Calculated properties

PET-OMAD-S+D3(BJ) (machine-learned potential) run on trigonal ordered AlSe0.75S0.25 (#156), uniaxial strain ε = -1% along [11-20] finished: volume = 22.5 Å³ per atom
PBE+D3(BJ) run on trigonal TaWSSe3 (#156) finished: volume = 19.9 Å³ per atom